Calculated properties

Within transition-state theory on r2SCAN+rVV10, bis(cyclopentadienyl)dimethylhafnium adsorbed on a full inhibitor layer of 3-hexyne (bound by hexyne → C6H9* + ½ H2; 3.2 per nm²) on pristine Ru(0001) (1.57 nm² cell) (remark: not checked against measurements; with estimated vibrations) is found to have a Arrhenius activation energy of molecular desorption (250 °C) of 0.57 eV, a log10 of the prefactor of molecular desorption in s⁻¹ (250 °C) of 17.8, a log10 of the rate constant of molecular desorption in s⁻¹ (150 °C) of 11.0 and a log10 of the rate constant of molecular desorption in s⁻¹ (250 °C) of 12.3.

The reaction O-H* + Y(MeCp)3 → O-Y(MeCp)2* + MeCpH (Y(MeCp)3 = tris(methylcyclopentadienyl)yttrium) at a full inhibitor layer of butanethiol (bound by BuSH + OH* → C4H9S* + H2O; 3.3 per nm²), less one molecule per cell, on amorphous HfO₂ with 6.7 OH/nm² (1.19 nm² cell) was studied in optB88-vdW//r2SCAN+rVV10 (remark: not checked against measurements; one patch of a glass that a learned potential made; the separated products may be too high), where its reaction energy (from the separated reactants to the separated products) equals -0.47 eV.

The reaction Al(iBu)3 → C12H26Al* + H* (by C-H scission; Al(iBu)3 = triisobutylaluminium) at a full inhibitor layer of butanethiol (bound by BuSH → C4H9S* + ½ H2; 6.1 per nm²), less one molecule per cell, on pristine W(110) (1.48 nm² cell) was studied in rev-vdW-DF2//r2SCAN+rVV10 (remark: not checked against measurements; the reference layer relaxed to a lower form), where its reaction energy (from the separated reactants to the adsorbed products) equals 0.33 eV.

The reaction [C4H9S]* + Co(CO)3(NO) → [C4H9S]Co(CO)2(NO)* + CO at a full inhibitor layer of butanethiol (bound by BuSH → C4H9S* + ½ H2; 6.1 per nm²) on bare Cu(111) (1.48 nm² cell, gas at 10 Pa) was studied in transition-state theory on r2SCAN+rVV10 (remark: not checked against measurements; from a constrained structure, not a true saddle; with estimated vibrations), where its log10 of the prefactor of the reaction from the adsorbed state in s⁻¹ (250 °C) equals 12.5 and its log10 of the rate constant of the reaction from the adsorbed state in s⁻¹ (250 °C) equals -20.9.

The reaction [C7H5O2]* + Ru(tmm)(CO)3 → [C7H5O2]Ru(tmm)(CO)2* + CO (Ru(tmm)(CO)3 = tricarbonyl(trimethylenemethane)ruthenium) at a full inhibitor layer of benzoic acid (bound by PhCOOH + OH* → C7H5O2* + H2O; 3.4 per nm²), less one molecule per cell, on amorphous SiO2 with 4.1 OH per nm² (1.45 nm² cell, gas at 10 Pa) was studied in transition-state theory on optB88-vdW//r2SCAN+rVV10 (remark: not checked against measurements; one patch of a glass that a learned potential made; the slab has a lower form; with estimated vibrations), where its Arrhenius activation energy of desorption of the gaseous product (250 °C) equals 0.14 eV and its log10 of the rate constant of desorption of the gaseous product in s⁻¹ (250 °C) equals 11.6.

Within transition-state theory on rev-vdW-DF2//r2SCAN+rVV10, the reaction MoO2Cl2 → MoOCl2* + O* at a full inhibitor layer of (dimethylamino)dimethyl(octyl)silane (bound by SiMe2(nOct)(NMe2) → SiC12H28N* + ½ H2; 2.6 per nm²) on pristine Mo(110) (1.54 nm² cell, gas at 10 Pa) (remark: not checked against measurements; from a constrained structure, not a true saddle; other bonds change too; the adsorbed precursor is ionized, so this holds only at about one per cell; the top may be a constrained point on the way into the layer; with estimated vibrations) is found to have a log10 of the net rate per site in s⁻¹, ignoring competing reactions (250 °C) of 1.1, a log10 of the net rate per site in s⁻¹, ignoring competing reactions (400 °C) of 0.7 and a log10 of the net rate per site in s⁻¹, ignoring competing reactions (550 °C) of 0.5.

The reaction [C6H6N]* + TiBr4 → Br* + [C6H6N]TiBr3 at a full inhibitor layer of aniline (bound by aniline → C6H6N* + ½ H2; 4.5 per nm²) on pristine TiN(100) (1.78 nm² cell) was studied in r2SCAN+rVV10 (remark: not checked against measurements; other bonds change too), where its reaction energy (from the separated reactants to the adsorbed products) equals 0.31 eV and its reaction energy (from the separated reactants to the separated products) equals 1.08 eV.